{"compound": "TiVMo2N4", "space_group": "P3m1", "method": "AM05", "remark": "doubtful: it includes the strain energy of another functional's geometry", "ΔHf [eV per atom]": -1.2}